DFT results

compound & symmetry & method & B0 [GPa] & lab value \\
\hline
SrNi2As2 & I4/mmm & r²SCAN & 66 & - \\
In2Te & P-3m1 & r2SCAN+rVV10 & 32 & - \\
Sc4Te4Se & I4/m & r2SCAN+rVV10 & 58 & - \\
Rh2Cu & P-3m1 & r²SCAN & 235 & - \\
Li3Pd2Ga3 & R3m & r²SCAN & 88 & - \\
cubic antiperovskite Ca3SbN & - & r2SCAN+rVV10 & 64 & - \\
Fe3Ir5 & Cmmm & r²SCAN & 276 & - \\
wulfenite (PbMoO4) & I41/a & r2SCAN+rVV10 & 80 & bulk modulus = 64 GPa (scheelite, 298 K, isothermal, K' fixed at 4, high-pressure X-ray diffraction) \\
AgZnGaSe3 & Cm & r2SCAN+rVV10 & 63 & - \\
ZrPd2P2 & P-3m1 & r²SCAN & 155 & - \\
Ca3Re4Ge4 & I-43m & PBEsol & 114 & - \\
NiIr2 & Immm & r²SCAN & 330 & - \\
silver(I) tetrafluoroborate & Pnma & r2SCAN+rVV10 & 49 & - \\
lithium oxychloride & Pm-3m & r²SCAN & 57 & - \\
Hf2PdSb3 & P-4m2 & r²SCAN & 110 & - \\
Sb2O(SO4)2 & P41212 & r²SCAN & 20 & - \\